Relaxed structures from a DFT study of H2O adsorbed on Ru(0001) precovered with 6.9 CH3 per nm²

They can include metastable forms and reference structures, such as a clean host or a free molecule. Learned potentials proposed many of the starting structures, and made any amorphous part.

A slab (C7H23ORu64), relaxed in rev-vdW-DF2 with the first 32 atoms held:
95
Lattice="10.8425 0 0 -5.4212 9.3898 0 0 0 22.5" pbc="T T F"
Ru 0 1.565 6
Ru 2.711 1.565 6
Ru 5.421 1.565 6
Ru 8.132 1.565 6
Ru -1.355 3.912 6
Ru 1.355 3.912 6
Ru 4.066 3.912 6
Ru 6.777 3.912 6
Ru -2.711 6.26 6
Ru 0 6.26 6
Ru 2.711 6.26 6
Ru 5.421 6.26 6
Ru -4.066 8.607 6
Ru -1.355 8.607 6
Ru 1.355 8.607 6
Ru 4.066 8.607 6
Ru 1.355 0.783 8.138
Ru 4.066 0.783 8.138
Ru 6.777 0.783 8.138
Ru 9.487 0.783 8.138
Ru 0 3.13 8.138
Ru 2.711 3.13 8.138
Ru 5.421 3.13 8.138
Ru 8.132 3.13 8.138
Ru -1.355 5.477 8.138
Ru 1.355 5.477 8.138
Ru 4.066 5.477 8.138
Ru 6.777 5.477 8.138
Ru -2.711 7.825 8.138
Ru 0 7.825 8.138
Ru 2.711 7.825 8.138
Ru 5.421 7.825 8.138
Ru 2.706 1.55 10.271
Ru 0.019 1.567 10.279
Ru 5.429 1.556 10.255
Ru 8.132 1.576 10.266
Ru -1.349 3.897 10.276
Ru 1.349 3.916 10.277
Ru 4.064 3.915 10.262
Ru 6.8 3.904 10.263
Ru -2.708 6.249 10.264
Ru 2.704 6.247 10.262
Ru 0.023 6.253 10.27
Ru 5.428 6.257 10.252
Ru -4.065 8.62 10.261
Ru -1.348 8.609 10.261
Ru 1.354 8.605 10.259
Ru 4.081 8.607 10.263
Ru 6.807 0.748 12.337
Ru 4.085 0.824 12.336
Ru 9.46 0.769 12.31
Ru 2.741 3.11 12.314
Ru 5.396 3.108 12.303
Ru -1.349 5.504 12.31
Ru 4.099 5.506 12.322
Ru 6.735 5.484 12.328
Ru -2.674 7.809 12.311
Ru -0.04 7.809 12.338
Ru 5.433 7.781 12.326
Ru 2.712 7.863 12.308
Ru 1.349 0.726 12.39
Ru 0.001 3.129 12.363
Ru 8.098 3.16 12.376
Ru 1.406 5.497 12.388
C 8.125 0.006 14.048
C 4.094 2.36 14.047
C -1.372 7.049 14.048
C 5.407 6.257 14.085
H 9.009 0.572 14.442
H 3.17 2.86 14.443
H -1.354 5.998 14.439
C 1.298 0.44 14.546
H 7.228 0.524 14.481
H 4.101 1.329 14.489
H 4.952 2.903 14.507
C 7.883 3.32 14.514
C 1.644 5.61 14.545
H 4.51 5.736 14.504
H 6.294 5.748 14.532
H 5.387 7.289 14.514
H -2.255 7.537 14.52
H -0.471 7.557 14.485
H 2.742 8.39 14.526
O 0.061 3.117 14.583
H 0.571 2.308 14.804
H 0.627 3.882 14.821
H 6.916 2.95 14.886
H 8.016 4.349 14.883
H 2.131 6.537 14.881
H -3.708 8.863 14.868
H 0.275 0.465 14.963
H 8.684 2.71 14.951
H 2.268 4.794 14.956
H 1.92 1.195 15.065
H 0.662 5.61 15.053

A slab (C7H23ORu64), relaxed in rev-vdW-DF2 with the first 32 atoms held:
95
Lattice="10.8425 0 0 -5.4212 9.3898 0 0 0 22.5" pbc="T T F"
Ru 0 1.565 6
Ru 2.711 1.565 6
Ru 5.421 1.565 6
Ru 8.132 1.565 6
Ru -1.355 3.912 6
Ru 1.355 3.912 6
Ru 4.066 3.912 6
Ru 6.777 3.912 6
Ru -2.711 6.26 6
Ru 0 6.26 6
Ru 2.711 6.26 6
Ru 5.421 6.26 6
Ru -4.066 8.607 6
Ru -1.355 8.607 6
Ru 1.355 8.607 6
Ru 4.066 8.607 6
Ru 1.355 0.783 8.138
Ru 4.066 0.783 8.138
Ru 6.777 0.783 8.138
Ru 9.487 0.783 8.138
Ru 0 3.13 8.138
Ru 2.711 3.13 8.138
Ru 5.421 3.13 8.138
Ru 8.132 3.13 8.138
Ru -1.355 5.477 8.138
Ru 1.355 5.477 8.138
Ru 4.066 5.477 8.138
Ru 6.777 5.477 8.138
Ru -2.711 7.825 8.138
Ru 0 7.825 8.138
Ru 2.711 7.825 8.138
Ru 5.421 7.825 8.138
Ru 0.006 1.562 10.257
Ru 2.715 1.573 10.254
Ru 5.424 1.564 10.257
Ru 8.137 1.573 10.263
Ru -1.369 3.908 10.271
Ru 1.38 3.9 10.268
Ru 4.057 3.901 10.267
Ru 6.804 3.906 10.271
Ru -2.706 6.263 10.261
Ru 0.002 6.26 10.261
Ru 2.715 6.267 10.254
Ru 5.429 6.259 10.258
Ru -4.05 8.598 10.277
Ru -1.359 8.598 10.278
Ru 1.377 8.593 10.27
Ru 4.058 8.595 10.27
Ru 1.33 0.767 12.314
Ru 4.095 0.77 12.316
Ru 6.749 0.769 12.315
Ru 9.523 0.769 12.321
Ru 0.005 3.178 12.317
Ru 5.428 3.178 12.319
Ru -1.324 5.466 12.341
Ru 1.329 5.459 12.313
Ru 4.096 5.465 12.315
Ru 6.748 5.462 12.334
Ru 0.006 7.867 12.326
Ru 5.426 7.869 12.322
Ru 2.713 3.086 12.39
Ru 8.134 3.086 12.401
Ru -2.713 7.809 12.35
Ru 2.711 7.782 12.39
C 0.035 0.013 14.041
C 0.012 4.716 14.033
C 5.408 4.729 14.032
C 5.395 0.028 14.056
H 0.935 0.513 14.48
H 4.504 0.539 14.502
H 6.29 0.537 14.488
H 9.982 0.515 14.484
C 2.712 2.97 14.541
H -0.006 3.683 14.465
H 5.423 3.698 14.467
H -0.895 5.23 14.456
H 0.899 5.226 14.481
H 4.512 5.236 14.469
H 6.302 5.252 14.466
C 2.709 7.675 14.542
H 0.015 8.374 14.47
H 5.469 8.365 14.463
C 8.127 2.936 14.552
H -2.688 6.73 14.691
O -2.782 7.708 14.698
H 1.827 2.445 14.933
H 7.237 2.415 14.938
H 9.014 2.41 14.936
H 3.605 2.458 14.93
H 2.708 3.994 14.949
H 1.83 7.143 14.936
H 3.606 7.169 14.931
H 2.698 8.7 14.946
H 8.128 3.953 14.975
H -1.925 8.044 15.028

A slab (C7H23ORu64), relaxed in rev-vdW-DF2 with the first 32 atoms held:
95
Lattice="10.8425 0 0 -5.4212 9.3898 0 0 0 22.5" pbc="T T F"
Ru 0 1.565 6
Ru 2.711 1.565 6
Ru 5.421 1.565 6
Ru 8.132 1.565 6
Ru -1.355 3.912 6
Ru 1.355 3.912 6
Ru 4.066 3.912 6
Ru 6.777 3.912 6
Ru -2.711 6.26 6
Ru 0 6.26 6
Ru 2.711 6.26 6
Ru 5.421 6.26 6
Ru -4.066 8.607 6
Ru -1.355 8.607 6
Ru 1.355 8.607 6
Ru 4.066 8.607 6
Ru 1.355 0.783 8.138
Ru 4.066 0.783 8.138
Ru 6.777 0.783 8.138
Ru 9.487 0.783 8.138
Ru 0 3.13 8.138
Ru 2.711 3.13 8.138
Ru 5.421 3.13 8.138
Ru 8.132 3.13 8.138
Ru -1.355 5.477 8.138
Ru 1.355 5.477 8.138
Ru 4.066 5.477 8.138
Ru 6.777 5.477 8.138
Ru -2.711 7.825 8.138
Ru 0 7.825 8.138
Ru 2.711 7.825 8.138
Ru 5.421 7.825 8.138
Ru 8.132 1.557 10.249
Ru -2.689 6.254 10.249
Ru 0.003 1.561 10.274
Ru 2.718 1.578 10.273
Ru 5.422 1.555 10.252
Ru -1.35 3.923 10.278
Ru 1.365 3.897 10.284
Ru 4.055 3.9 10.271
Ru 6.792 3.908 10.255
Ru -0.007 6.251 10.27
Ru 2.719 6.252 10.257
Ru 5.424 6.272 10.266
Ru -4.072 8.598 10.268
Ru -1.347 8.605 10.256
Ru 1.352 8.612 10.27
Ru 4.084 8.601 10.261
Ru 1.395 0.753 12.327
Ru 4.048 0.753 12.332
Ru 6.79 0.806 12.34
Ru 9.438 0.78 12.329
Ru -0.009 3.132 12.346
Ru 8.141 3.086 12.322
Ru 5.433 3.165 12.309
Ru 1.363 5.508 12.319
Ru 4.115 5.451 12.329
Ru 6.758 5.463 12.298
Ru 0.042 7.806 12.336
Ru 2.684 7.801 12.31
Ru -2.7 7.853 12.31
Ru 2.719 3.138 12.411
Ru -1.396 5.485 12.381
Ru 5.391 7.843 12.385
C 5.534 4.706 14.031
C 1.379 7.085 14.049
C -2.655 9.342 14.029
C 8.072 1.512 14.074
H 1.849 0.459 14.432
H 5.594 3.668 14.448
H 6.422 5.249 14.444
H 3.645 0.491 14.473
H 8.902 0.92 14.528
H 7.128 1.024 14.451
H 8.104 2.522 14.543
H 4.637 5.184 14.495
C -1.61 5.513 14.527
H 1.381 6.047 14.47
H 0.463 7.582 14.47
H 2.252 7.61 14.508
C 5.267 7.912 14.534
H -2.658 8.323 14.483
H -0.048 1.981 14.644
O -0.148 2.956 14.613
C 2.8 3.173 14.572
H 3.822 3.013 14.94
H 0.725 3.292 14.911
H -2.2 4.656 14.886
H -2.081 6.432 14.905
H 4.387 7.377 14.923
H 5.225 8.943 14.923
H 2.219 2.358 15.034
H 2.469 4.142 14.992
H -0.61 5.432 14.976
H 6.167 7.434 14.954
